formula; space group; case; functional; remark; result
Zr₂Ni₇; C2/m; r2SCAN-optimized geometry with lattice parameters a < c < b; LAK + Boltzmann transport with a constant mean free path; the same calculation in r2SCAN missed its lab check; ordinary R_H at 295 K (low-field limit, directional average, negative if electron-like) 1.16 ×10⁻¹⁰ m³/C
bare RuAl(110); -; "C atom (bonded to 3 H and Si; one of 3 alike) of intact adsorbed SiMe3(NMe2), coverage 1.00 per nm²"; PBEsol ΔSCF on r2SCAN+rVV10 geometries; "its lab check passed, but had no case like this; the hole is probably overscreened in this small cell; a charge-transfer final state, so the main line may lie higher"; C 1s BE (vs. E_F, one-point calibration to experiment) 285.10 eV
gas-phase dissociative electron attachment e⁻ + CF3C≡CH → CF3CC⁻ + H; -; parent molecule: 3,3,3-trifluoropropyne; r2SCAN-D4//ωB97X-D3(BJ); not checked against measurements; reaction threshold energy from thermochemistry at 0 K 1.70 eV
P42/nmc ZrO₂ containing 6.25 cation% Y, 3.12 cation% Si and compensating vacancies on 1.56% of O sites; -; stress-free, Zr₂₉Y₂SiO₆₃ SQS supercell, one configuration; r2SCAN+rVV10; not checked against measurements; "VRH bulk modulus 185 GPa; isotropic aggregate shear modulus, (G_V + G_R)/2 63 GPa"
HfO₂(1̄11) (monoclinic phase, bare surface); -; "etch step *Hf + *OH + HBr(g) → *Hf-Br + H2O(g) (HBr turning OH into H2O; once the site has reacted with 1 HBr), periodic surface cell, 1.31 nm² in area"; transition-state theory on ωB97M-V//r2SCAN+rVV10; "not checked against measurements; the products lie above the transition state"; "log10 of the rate in s⁻¹ at which a free site reacts over the barrier with the gas at 1 Torr, 600 °C 3.9; log10 k_ads→TS (s⁻¹) at 25 °C, adsorbed state as reactant 9.1; log10 k_ads→TS (s⁻¹) at 250 °C, adsorbed state as reactant 10.5; log10 k_ads→TS (s⁻¹) at 600 °C, adsorbed state as reactant 11.3"
a free-standing (10-10) film of 6 cation layers cut from wurtzite (P63mc) GaN; -; in-plane lattice relaxed, with areas as cut, bare; r2SCAN+rVV10; not checked against measurements; "⟨d_bond⟩ in cation layer 1 from the surface (both faces averaged) 1.905 Å; ⟨d_bond⟩ in cation layer 2 from the surface (both faces averaged) 1.954 Å; ⟨d_bond⟩ in cation layer 3 from the surface (both faces averaged) 1.952 Å"
atomic O adsorbed on Mo(110) precovered with 16.9 Si per nm²; -; 1.12 nm² cell; RPBE//rev-vdW-DF2; "the same calculation in rev-vdW-DF2 missed its lab check on clean surfaces; the surface itself rearranges; the layer rearranges into a higher form than its reference, and a lower one may exist"; "formation energy referenced to gas-phase H₂O and H₂ -0.68 eV; E_ads − E_ads(clean surface), positive if weaker 0.73 eV"
vacuum-separated ZrO₂ (111) slab containing 4 cation planes and constructed from the nonpolar orthorhombic structure (space group Pbcn); -; indexed with a = 5.0 Å, b = 5.6 Å, c = 5.2 Å, no adsorbates; r2SCAN+rVV10; "not checked against measurements; the Pbcn crystal isn't quite a minimum; it may have no barrier to the lower form; only metastable"; "effective co-ordination number of cation layer 1, counting inwards from each face and averaging the two 4.9; effective co-ordination number of cation layer 2, counting inwards from each face and averaging the two 5.8"
SiMe3(NHSiMe3) adsorbed on bare Ir(111); -; associative (non-dissociative) adsorption at 0.98 nm⁻²; r2SCAN+rVV10; at best metastable, as a reacted form is lower in r2SCAN+rVV10; "shortest adsorbate–surface H–Ir distance 2.11 Å; largest adsorption-induced change in C-H bond length 0.024 Å; largest adsorption-induced change in Si-C bond length 0.013 Å"
tungsten disilicide (WSi₂); I4/mmm; freestanding 1.14-nm-thick (110)-oriented thin film, number of atomic layers N = 5; r2SCAN; this method missed its lab check on elements' work functions; work function 4.25 eV
MoNiP₂; P6₃/mmc; r2SCAN lattice parameters and atomic positions; PBEsol + Boltzmann transport with a constant mean free path; not checked against measurements; "orbital MR (B ⊥ I, Bλ = 100 T nm, three-axis average) 1.1 %; orbital MR (B ⊥ I, Bλ = 1000 T nm, three-axis average) 53 %; longitudinal orbital magnetoresistance Δρ/ρ at Bℓ = 100 T nm, averaged over three axes 0.54 %; longitudinal orbital magnetoresistance Δρ/ρ at Bℓ = 1000 T nm, averaged over three axes 12 %"
pristine (101) face of TiO₂ in the anatase structure; -; ordered monolayer of the carboxylic acid C19H38O2 (R-COOH → RCOO* + H*, R = octadecyl, H* on a surface anion); BEEF-vdW on rev-vdW-DF2 geometries; this kind of calculation missed its lab check; packing density with the lowest energy per molecule among 2.58, 3.45 and 5.17 2.58 molecules/nm²
gaseous AsH; -; name: arsenic monohydride; binary-encounter-Bethe (BEB) theory on Hartree-Fock orbitals with an ωB97M-V threshold; not checked against measurements; "total electron-impact ionization cross section at the peak 4.82 Å²; E(σ_max) for electron-impact ionization 52 eV"
amorphous InGaZnO₄ with a low mass density of 4.75 g cm⁻³; -; Zn atom (bonded to 4 O at 1.91 to 2.18 Å), sample 7, generated by quenching, no defect introduced; HSE06 on r2SCAN geometries; "such values missed their lab check; a learned potential made the glass"; nuclear quadrupole coupling constant C_Q of ⁶⁷Zn 26.7 MHz
the gas-phase reaction La(NHMe)3 → LaH(NHMe)2 + HN=CH2; -; -; transition-state theory on PBE0-D3(BJ); "not checked against measurements; the saddle lies below the separated products"; "log10 k∞ (s⁻¹) at 200 °C -5.1; log10 k∞ (s⁻¹) at 300 °C -0.9; log10 k∞ (s⁻¹) at 400 °C 2.0"
clean Si(001)-2×1; -; band of the Si-Cl stretch of Cl bonded to Si (one mode per cell) at the reacting site after the step SiH3Cl(g) → SiH2Cl* + H* (at the two atoms of one dimer (bare Si and bare Si)), 2.4 nm² cell; r2SCAN+rVV10; the product may have lower forms; "average bond length for the stretching mode 2.071 Å; Cartesian force constant of the bonded pair projected onto the bond axis 13.6 eV/Å²; portion of the band attributable to the stated motion 75 %"
zinc-blende InSb; F-43m; P on Sb's site, in the growth that favours it most, with chemical potentials relative to the elements of -0.7 eV for P and -0.41 eV for Sb; r2SCAN+rVV10 with HSE06 band edges; "an unsure finite-size correction; the defect may not keep this charge in a larger cell; not checked against measurements"; formation energy at the VBM for charge state -1 1.63 eV
a-In-Zn-O (cation ratio In:Zn = 1:1); -; "O atom (bonded to 3 In and 1 Zn; to 4 In without the defect; 1.55 Å from the defect) at an O vacancy (charge +2; the missing O was bonded to 3 In and 1 Zn; nearest metals Zn at 2.1 Å, In at 2.2 Å, In at 2.5 Å, In at 2.7 Å and Zn at 3.4 Å)"; LAK on r2SCAN geometries; "such values missed their lab check; a learned potential made the glass"; C_Q (e²qQ/h) of ¹⁷O -1.99 MHz
(100)-cut slab of B1-MgO (Fm-3m) with 6 cationic layers and vacuum on both sides; -; before adsorption; r2SCAN+rVV10; not checked against measurements; "⟨d_bond⟩ in cation layer 1 from the surface (both faces averaged) 2.090 Å; ⟨d_bond⟩ in cation layer 2 from the surface (both faces averaged) 2.097 Å; ⟨d_bond⟩ in cation layer 3 from the surface (both faces averaged) 2.093 Å"
a-Ga-Zn-O (cation ratio Ga:Zn = 1:5); -; "O atom (bonded to 4 Zn; 2.96 Å from the defect) at interstitial H (charge -1; as H on metal; nearest metals Zn at 1.6 Å, Zn at 2.7 Å, Zn at 2.8 Å, Zn at 3.0 Å and Zn at 3.2 Å)"; HSE06 on r2SCAN geometries; "such values missed their lab check; a learned potential made the glass; usually not the lowest form at this charge; includes a lasting rearrangement of the glass"; C_Q (e²qQ/h) of ¹⁷O -1.35 MHz
the bcc W(110) / Rh2Si-terminated MnP-type RhSi(101) junction; -; listed from the bottom up, matched at 11:3 surface cells, strained by up to 2.2%, each crystal's close-packed rows turned from the last one's by 4°; r2SCAN; an idealized interface; "Bader charge per area on the lower W (positive = electron loss) 2.9 e/nm²; net Bader charge per area of the upper RhSi -2.9 e/nm²"
bare monoclinic WO3(001); -; ordered monolayer of the phosphonic acid C12H27O3P (R-PO(OH)2 → RPO3H* + H*, R = dodecyl, H* on a surface anion), 3.69 molecules per nm², 2 per cell; rev-vdW-DF2; "this kind of calculation missed its lab check; protons moved, so the layer isn't quite the equation's product"; height of the monolayer's topmost atom above that of the uncoated surface, excluding hydrogen atoms 12.0 Å
β-Si₃N₄(0001) with 6.0 NH₂/nm² and 6.0 NH/nm²; -; "loss peak (mostly the Mo-N stretch of N bonded to Mo and Si) in the infrared difference spectrum (after less before, reacting groups only, field normal to the surface, 20 cm-1 line width) of the step N-MoF5* + N2H4 → N-MoF4(NHNH2)* + HF (earlier: MoF6 binds at N-H and loses F as HF; one surface proton had also moved), computational cell 1.5 nm² in area"; r2SCAN+rVV10; "such values missed their lab check in r2SCAN+rVV10; the product may have lower forms"; harmonic wavenumber 1107 cm-1
gaseous OsBr3⁺; -; triplet, cation of: osmium tribromide; r2SCAN-D4//ωB97X-D3(BJ); the singlet is spin-contaminated, so the true gap is probably about twice this; singlet–triplet splitting ΔE_ST (singlet minus triplet, no ZPE) 0.24 eV
gas-phase dissociative ionization e⁻ + TiCp(NMe2) → TiCp + NMe2⁺ + 2 e⁻; -; -; PBE0-D3(BJ)//ωB97X-D3(BJ); "not checked against measurements; a ground state's spin is unsure; the ion is taken intact, though it has a lower isomer"; reaction threshold energy from thermochemistry at 0 K 12.25 eV
the gas-phase dissociation GaBr2I⁺ → GaBr2⁺ + I; -; -; ωB97M-V//ωB97X-D3(BJ); not checked against measurements; ΔE_diss(0 K) 0.77 eV
clean TiN(100) surface after uptake of 16.8 O atoms/nm²; -; removal of one surface atom as NO(g), periodic surface cell, 0.71 nm² in area; r2SCAN+rVV10; "not checked against measurements; a rebuilt layer, which a real surface needn't reach; an upper bound; the slab may be too thin"; removal energy at the easiest site found, with any ligands taken from the surface 5.57 eV
AlH3(NEtMe2) adsorbed on hydroxylated α-Al2O3(0001), with 15.3 bridging OH per nm²; -; associative (non-dissociative) adsorption at 0.73 nm⁻²; r2SCAN+rVV10; -; "net atoms-in-molecules (Bader) charge on the adsorbate 0.10 e; change in vacuum level on adsorption -0.30 eV"
nitrogen–silver neutral-atom pair in isolation; -; interaction energy as a fraction of the bare internuclear repulsion, lowest state identified; scalar-relativistic r2SCAN; not checked against measurements; "φ(r = 1 Å) 0.00923; φ(r = 1.1 Å) 0.00616; φ(r = 1.2 Å) 0.00400; φ(r = 1.3 Å) 0.00247; φ(r = 1.4 Å) 0.00140; φ(r = 1.5 Å) 0.000660"
one adsorbed In atom on the bare (100) surface of ZrN; -; unreacted with the surface; RPBE; the same calculation in r2SCAN+rVV10 missed its lab check; adsorption energy relative to the isolated gas-phase atom (positive = exothermic) 1.61 eV
Mg-Ti co-doped wurtzite AlN with 8.33% Mg and 8.33% Ti on the cation sites; -; stress-free, Al₄₀Mg₄Ti₄N₄₈ SQS supercell, one configuration; r2SCAN+rVV10; -; "(Z*_11 + Z*_22)/2 of Al, mean, with axis 3 along c 2.58 e; mean BEC of Al along c 2.74 e; (Z*_11 + Z*_22)/2 of Mg, mean, with axis 3 along c 1.82 e; mean BEC of Mg along c 2.12 e; (Z*_11 + Z*_22)/2 of Ti, mean, with axis 3 along c 3.40 e; mean BEC of Ti along c 3.86 e"
second transition state in the aqueous oxidation of the Si-Ge bond of Si(OSiH3)(GeH3)2-GeH3 (a cluster model of SiGe under its native oxide) by H2O2; -; "3 further explicit waters, etchant at 1 mol/L, multistep oxidation; at this point: Ge-O forms, Si-Ge breaks, O-O breaks and 2 H transfers"; B3LYP-D4/C-PCM; -; "distance between the central Si and the leaving Ge 2.574 Å; magnitude of the imaginary wavenumber 378 cm-1"